An O atom (bonded to 3 In; 3.03 Å from the defect) at an O vacancy (charge +2; the missing O was bonded to 3 In; nearest metals In at 2.4 Å, In at 2.6 Å, In at 2.8 Å, In at 3.8 Å and In at 3.9 Å) in non-crystalline In2O3 was studied in r2SCAN (remark: such values missed their lab check; a learned potential made the glass), where its quadrupole coupling C_Q of ¹⁷O equals 4.32 MHz and its field-gradient asymmetry η equals 0.69.
aluminum-doped tetragonal Hf0.5Zr0.5O2 (space group P42/nmc) with Al on 6.25% of its cation sites and compensating vacancies on 1.56% of its O sites (epitaxially strained to the (111) plane of the polar phase at +3% biaxial strain, in its own lowest-energy orientation, single Hf15Zr15Al2O63 SQS) was studied in r2SCAN+rVV10 (remark: not checked against measurements; the tetragonal cell is distorted, and is tetragonal only on average), where its mean optical permittivity equals 4.74.
Within HISS, Fe on Hf's site in monoclinic HfO2 (P21/c) (net spin 5 μB at charge +1 and 4 μB at charge 0) (remark: the spin is unsure; a lower electronic state was found; such values missed their lab check) is found to have an emission width at 0 K (electron capture at charge +1) of 0.55 eV.
Within PBEsol, polar orthorhombic (Pca21) Hf0.5Zr0.5O2 with Ti on 6.25% of the cation sites (film orientation (001), biaxial strain 0%, one Hf15Zr15Ti2O64 SQS, switching path: uniform, polar ↔ spacer layer swap) (remark: the same calculation in r2SCAN+rVV10 missed its lab check; real films switch at far lower fields) is found to have an intrinsic coercive field from the path's steepest slope (forward) of 13.0 MV/cm and an intrinsic coercive field from the path's steepest slope (backward) of 12.5 MV/cm.
Within PBEsol, polar orthorhombic (Pca21) ZrO2 with Lu on 3.12% of the cation sites and Ta on 3.12% of the cation sites (unstressed, disorder represented by a single Zr30LuTaO64 quasirandom cell) (remark: not checked against measurements) is found to have a Hill bulk modulus of 206 GPa and a Hill shear modulus of 103 GPa.
Within harmonic transition-state theory on rev-vdW-DF2, CoH(PF3)3(ads) → CoH(PF3)2(ads) + PF3(ads) on mixed-terminated (Co/Si) CoSi(100) (remark: this method missed its lab check on barriers) is found to have a log10 of the forward rate constant in s⁻¹ (200 °C) of 9.1, a log10 of the forward rate constant in s⁻¹ (300 °C) of 9.7, a log10 of the forward rate constant in s⁻¹ (400 °C) of 10.1 and a log10 of the backward rate constant in s⁻¹ (300 °C, per site at unit coverages) of -2.1.
B on Ga's site next to interstitial H in wurtzite GaN (P63mc) (charge +1, Cs symmetry, local vibrational mode: the 11th highest of 13, in a phonon gap) was studied in r2SCAN, where its share of the mode's kinetic energy (on an N 1.52 Å from the defect's B, the highest in share of 3 such) equals 0.20, its share of the mode's kinetic energy (on the defect's B) equals 0.19, its share of the mode's kinetic energy (on an N 1.01 Å from the defect's H) equals 0.13, its share of the mode's kinetic energy (on an N 1.52 Å from the defect's B, the 2nd highest in share of 3 such) equals 0.12 and its share of the mode's kinetic energy (on an N 1.52 Å from the defect's B, the 3rd highest in share of 3 such) equals 0.12.
Within r2SCAN-D4/SMD//B3LYP-D4, the aqueous-phase oxidation of GaCl2(H2O)-AsH2 (a model cluster for GaAs) with H2O2 at the Ga-As bond (stepwise oxidative pathway, 1 M etchant, 3 added explicit waters) (remark: this method missed its lab check; includes the metal's uptake of water; the metal may hold too few waters) is found to have a Gibbs energy of the reactant complex relative to the separated reactants (25 °C) of 4.6 kJ/mol, a Gibbs energy of the first transition state relative to the separated reactants (As-O forms, O-O breaks and 3 H transfers, 25 °C) of 43.2 kJ/mol, a Gibbs energy of the intermediate relative to the separated reactants (with the bond whole and no new group other than water on the metal after the oxidant has split, 25 °C) of -277.4 kJ/mol and a Gibbs energy of the product complex relative to the separated reactants (25 °C) of -311.1 kJ/mol.
Within HSE06, a C atom occupying an O lattice site in quartz (silica) (P3_221) (total magnetic moment 1 μB for q = +1 and 2 μB for q = 0, metastable configuration at q = +1) (remark: one charge is never the lowest (negative U)) is found to have a transition level above valence band (+1/0) of 1.41 eV and a transition level below conduction band (+1/0) of 6.41 eV.
Within PBEsol, wurtzite AlN with Mg on 8.33% of the cation sites and Ti on 8.33% of the cation sites ((0001) film at +3% biaxial strain, one quasi-random Al40Mg4Ti4N48 cell) (remark: not checked against measurements) is found to have a static permittivity perpendicular to c (at fixed strain) of 9.74 and a static permittivity along c (at fixed strain) of 13.36.
Within r2SCAN + T-matrix and Boltzmann transport, S on Ge's site in diamond-cubic Ge (Fd-3m) (neutral) (remark: this method missed its lab check; rough, as its electronic state depends on the k-points; sensitive to a small gap between the defect's levels) is found to have a threshold defect concentration (lowering the lattice thermal conductivity at 300 K by 10%) of 7.7e+18 cm⁻³ and a threshold defect concentration (lowering the lattice thermal conductivity at 300 K by 50%) of 1.2e+20 cm⁻³.
The removal of one surface atom as Al(g) on initially bare Al(110), after adsorbing 4.4 O per nm² (0.90 nm² cell) was studied in rev-vdW-DF2//r2SCAN+rVV10 (remark: not checked against measurements; a rebuilt layer, which a real surface needn't reach; an upper bound), where its removal energy (at the easiest site found, with any ligands taken from the surface) equals 3.66 eV.
Within rev-vdW-DF2//r2SCAN+rVV10, the etch step (*Si)2(*SiH)Si(OH) + HF(g) → (*Si)(*SiH)SiF(OH) + *SiH (HF breaking the Si-Si back bond) on (100) silicon with a 2×1 dimer reconstruction and every dimer atom singly H-terminated (1.18 nm² surface cell) (remark: r2SCAN+rVV10 missed its lab check on barriers; a lower path may exist) is found to have an activation barrier (from the adsorbed state) of 1.69 eV, a transition-state energy (relative to the separated reactants) of 1.18 eV and a reverse barrier of 1.86 eV.
CF2 adsorption on isolated single-layer h-BN without a substrate (associative (non-dissociative) adsorption at 0.74 nm⁻²) was studied in r2SCAN+rVV10, where its net Bader charge on the adsorbate equals -0.03 e and its vacuum level shift on adsorption equals 0.04 eV.
Within rev-vdW-DF2 on r2SCAN+rVV10 geometries, one Fe atom on a free-standing 1H-WS2 monolayer with an S tetravacancy, two adjacent sites vacant in both the top and bottom faces (remark: the same calculation in r2SCAN+rVV10 missed its lab check) is found to have a binding energy (at its deepest site, against the free atom, positive if bound) of 3.97 eV, an energy relative to the free atom (at the transition state for passing through) of -2.20 eV, an energy relative to an adatom on the pristine sheet (at its deepest site) of -2.02 eV and an energy relative to an adatom on the pristine sheet (at the transition state for passing through) of -0.25 eV.
Within transition-state theory on rev-vdW-DF2//r2SCAN+rVV10, the reaction [C5H7O2]* + Ru(EtCp)2 → EtCp* + [C5H7O2]Ru(EtCp)* (Ru(EtCp)2 = bis(ethylcyclopentadienyl)ruthenium) at a full inhibitor layer of acetylacetone (enol) (bound by Hacac → C5H7O2* + ½ H2; 3.4 per nm²), less one molecule per cell, on clean (100) surface of TiN (cell footprint 1.78 nm², gas pressure set to 10 Pa) (remark: not checked against measurements; a structure isn't fully relaxed; from a constrained structure, not a true saddle; its electronic state is in doubt; with estimated vibrations) is found to have a log10 of the rate constant of the reaction from the adsorbed state in s⁻¹ (250 °C) of -32.3.
the gas-phase dissociative electron attachment e⁻ + Hf(CH2tBu)Cl3 → HfCl3⁻ + CH2tBu was studied in B2GP-PLYP-D3(BJ)//ωB97X-D3(BJ) (remark: not checked against measurements), where its thermochemical threshold energy at 0 K equals 1.98 eV.
Within HISS, interstitial H in a non-crystalline In-Ga-Zn mixed oxide (In:Ga:Zn = 2:1:2 by moles of metal) (remark: a learned potential made the glass; not checked against measurements) is found to have a standard deviation over samples of the transition level (+1/-1, between each charge's most stable site, counting only the hydride at -1) of 0.09 eV.
dissociation of adsorbed Ir(cyclo[CCHCHCHCH])(CH2CHCHCH2) into Ir(CH2CHCHCH2)* and cyclo[CCHCHCHCH]* on Ir(211) was studied in RPBE//rev-vdW-DF2, where its activation barrier from the adsorbed reactant equals 1.21 eV.
*H2O + *I → *HI + *OH on Mo(111) was studied in RPBE//rev-vdW-DF2, where its activation barrier from the separately adsorbed reactants equals 1.57 eV.
fluorine substituting for oxygen in amorphous indium gallium zinc oxide (In:Ga:Zn = 5:1:6) (O site originally coordinated by two Zn (1.90, 1.93 Å) and one In (2.09 Å), Fermi level at the CBM, referenced to ½F2 and ½O2) was studied in HISS (remark: a learned potential made the glass; not checked against measurements; one site in one model; includes a lasting rearrangement of the glass), where its formation energy (charge +1) equals -1.20 eV.
Within r2SCAN-D4/SMD//B3LYP-D4 with 12 explicit outer waters, the aqueous equilibrium [TaO(OH)3(H2O)2] + C6H5NO2 ⇌ [TaO(C6H4NO2)(OH)2(H2O)] + 2 H2O (ligand, in any protonation state: picolinate) (remark: not checked against measurements, and ωB97M-V/SMD's mean absolute error on binding constants is 1.8 log units) is found to have a log10 of the equilibrium constant at 25 °C of 4.3.
A Cu atom occupying a Si lattice site in 3C-silicon carbide (F-43m) (charge state 0, 3 unpaired spins) was studied in HSE06 (remark: from a small supercell, whose images affect the defect strongly), where its distance from Cu to C (the 4 nearest C) equals 2.01 Å and its stretching force constant between Cu and C (the 4 nearest C) equals 4.0 eV/Å².
Within ωB97M-V//ωB97X-D3(BJ), an intermediate of the gas-phase ligand exchange BF3 + BCl3 → BClF2 + BCl2F (singlet, with both the old and the new bonds) (remark: not checked against measurements) is found to have an enthalpy at 298 K relative to the separated reactants of 56.0 kJ/mol.